Simulation summary

W2Co (space group I4/mcm), (100) surface, 11.8 Å film / DFT (r2SCAN) / work function Φ: 4.38 eV
RuPdGa2, (110) film, about 9 Å thick / DFT (r2SCAN) / work function Φ: 4.81 eV
LaPdCuSn2 (space group P21/m), (010) surface, 13.4 Å film / AM05 / work function Φ: 3.72 eV
UMoC$_{2}$ (uranium molybdenum carbide) (space group Pnma), (010)-oriented surface, 7.9 Å film / r²SCAN+D3(BJ)-ATM / work function Φ: 3.34 eV
Mg-Ti-Mo compound MgTi$_{2}$Mo (space group P4/mmm), (110)-oriented surface, 4.5 Å film / optPBE-vdW / work function Φ: 4.20 eV
Ca2Cu4SiGe (space group P-3m1), (10-10) surface, 7.1 Å film / hybrid DFT (HSE06) (remark: doubtful) / work function Φ: 3.21 eV
L10 VIr, (101)-oriented surface, 8.7 Å film / DFT-LDA / work function Φ: 4.38 eV
Ba-Cu-Ga compound BaCu$_{2}$Ga$_{5}$ (space group Immm), (010)-oriented surface, 10.6 Å film / HSE12s / work function Φ: 4.00 eV
Pd$_{6}$Ge$_{2}$Sb (space group P$\bar{6}$2m), (10$\bar{1}$0)-oriented surface, 12.3 Å film / DFT (PBEsol) / work function Φ: 4.75 eV
SrAuP (strontium gold phosphide) (space group I4$_{1}$md), (100)-oriented surface, 6.4 Å film / DFT (PBEsol) / work function Φ: 3.49 eV
La-Pb compound LaPb (space group I4$_{1}$/amd), (001)-oriented surface, 5.5 Å film / HSE12 (remark: doubtful) / work function Φ: 2.65 eV
Hf-Ag-Zn compound HfAgZn (space group P$\bar{6}$2m), (10$\bar{1}$0)-oriented surface, 13.4 Å film / hybrid DFT (HSE06) / work function Φ: 4.14 eV
Ta-W compound TaW$_{6}$ (space group R$\bar{3}$), (10$\bar{1}$0)-oriented surface, 3.4 Å film / hybrid DFT (HSE06) / work function Φ: 4.68 eV
Fe-Co compound Fe$_{2}$Co (space group Fmmm), (001)-oriented surface, 11.9 Å film / DFT-LDA / work function Φ: 4.57 eV
K-Tl compound KTl, slab cut parallel to the (11$\bar{2}$0) plane, about 11 Å thick, with Ga for the outermost Tl / DFT (PBEsol) / work function Φ: 2.52 eV
In3Ga3SSe5, Ge substituting for Ga (next to 1 In, 2 S and 1 Se) in a sheet, 1 in 9 / DFT (PBEsol) (remark: doubtful) / work function Φ: 4.64 eV